crystal  symmetry  method  density of states within about 0.2 eV of the Fermi energy [states/eV per atom]  GH [GPa]  Hill-averaged Young's modulus [GPa]  Drude plasma energy ħω_p averaged over directions [eV]  ρ0λ averaged over transport directions [10⁻¹⁶ Ω m²]  VRH Poisson's ratio
InAu₄Lu  Cmmm  GGA-PBEsol  0.329  35.56  97.62  5.274  14.07  0.372